Simulation summary

Task: estimate the HSE12+SOC result for VIr3 (No. 221) (pressure: 6 GPa) (remark: without LO-TO splitting).
Answer: ω_max(Γ) 206 cm⁻¹

Task: estimate the PBEsol+DMFT result for ScV3Ru4 (No. 123).
Answer: calculated E_g 0.00 eV

Q: What does r2SCAN give for Ta4MoW5 (No. 123) (remark: without LO-TO splitting)?
A: The ω_max(Γ) is 256 cm⁻¹.

Q: What does r2SCAN give for B6PAs3Sb2 (No. 156)?
A: The hole effective mass (harmonic mean over directions) is 0.299 m₀.